crystal & symmetry & method & result \\
\hline
monoclinic rubidium manganese neptunium sulfide RbMnNpS$_{4}$ & P2$_{1}$/m, #11 & r²SCAN+rVV10 & μ_0M_s 0.47 T; spin polarization P at the Fermi energy 100 % \\
tetragonal Co-Ni compound Co$_{4}$Ni$_{5}$ & I4/m, #87 & r²SCAN & μ_0M_s 1.34 T; spin polarization P at the Fermi energy -69 % \\
tetragonal Y-Pd compound Y$_{2}$Pd & I4/mmm, #139 & r²SCAN & μ_0M_s 0.17 T; spin polarization P at the Fermi energy 9 % \\
tetragonal chromium nickel antimonide CrNi$_{5}$Sb & P4/mmm, #123 & r²SCAN & μ_0M_s 0.38 T; spin polarization P at the Fermi energy 67 % \\
triclinic MgCrP$_{2}$O$_{7}$ & P$\bar{1}$, #2 & r²SCAN+U & μ_0M_s 0.38 T \\
monoclinic lithium chromium plutonium sulfide Li$_{3}$Cr$_{2}$PuS$_{6}$ & C2/m, #12 & r²SCAN & μ_0M_s 0.61 T \\
cubic francium sodium neptunium chloride Fr$_{2}$NaNpCl$_{6}$ & Fm$\bar{3}$m, #225 & r²SCAN+U & μ_0M_s 0.14 T \\
cubic La-Mg-Fe compound LaMgFe$_{4}$ & F$\bar{4}$3m, #216 & r²SCAN & μ_0M_s 1.11 T; spin polarization P at the Fermi energy -46 % \\
Mg30FeVO32 & P4/mmm & r²SCAN+U & μ_0M_s 0.14 T \\
orthorhombic aluminum chromium sulfide AlCrS$_{3}$ & Cmc2$_{1}$, #36 & r²SCAN+rVV10 & μ_0M_s 0.36 T \\
monoclinic chromium manganese carbide Cr$_{2}$Mn$_{3}$C$_{2}$ & C2/c, #15 & r²SCAN & μ_0M_s 0.50 T; spin polarization P at the Fermi energy -7 % \\
orthorhombic chromium uranium vanadium oxide Cr$_{2}$UVO$_{8}$ & Cmmm, #65 & r²SCAN+U & μ_0M_s 0.62 T \\
rhombohedral scandium titanium arsenide ScTiAs$_{2}$ & R$\bar{3}$m, #166 & r²SCAN & μ_0M_s 0.065 T; spin polarization P at the Fermi energy 35 % \\
monoclinic V$_{3}$O$_{2}$Te$_{4}$ & C2/m, #12 & r²SCAN+rVV10 & μ_0M_s 0.29 T; spin polarization P at the Fermi energy 76 % \\
tetragonal Mn-Pt-Au compound MnPt$_{2}$Au & P4/mmm, #123 & r²SCAN & μ_0M_s 0.84 T; spin polarization P at the Fermi energy 3 % \\
hexagonal Hf-V-Sn compound HfV$_{6}$Sn$_{6}$ & P6/mmm, #191 & r²SCAN & μ_0M_s 0.038 T; spin polarization P at the Fermi energy 10 % \\
GdSc3(BO3)4 & R32 & r²SCAN & μ_0M_s 0.38 T \\
orthorhombic V-Ni-Al compound V$_{12}$NiAl$_{3}$ & Pmmm, #47 & r²SCAN & μ_0M_s 0.027 T; spin polarization P at the Fermi energy 5 % \\
orthorhombic Ni-Rh-Ir compound Ni$_{5}$Rh$_{6}$Ir & Cmmm, #65 & r²SCAN & μ_0M_s 0.62 T; spin polarization P at the Fermi energy -23 % \\
Y5CuBi3 & P-62m & r²SCAN+rVV10 & μ_0M_s 0.11 T; spin polarization P at the Fermi energy 19 % \\
Ni14RhAu & Amm2 & r²SCAN & μ_0M_s 0.72 T; spin polarization P at the Fermi energy -68 % \\
monoclinic barium lanthanum plutonium telluride Ba$_{3}$La$_{2}$PuTe$_{6}$ & C2/m, #12 & r²SCAN+rVV10 & μ_0M_s 0.16 T; spin polarization P at the Fermi energy 21 % \\
monoclinic Mg-Rh-Pt compound MgRh$_{2}$Pt$_{8}$ & C2/m, #12 & r²SCAN & μ_0M_s 0.11 T; spin polarization P at the Fermi energy 11 % \\
orthorhombic zirconium indium antimonide Zr$_{12}$In$_{3}$Sb & Pmmm, #47 & r²SCAN & μ_0M_s 0.081 T; spin polarization P at the Fermi energy 23 % \\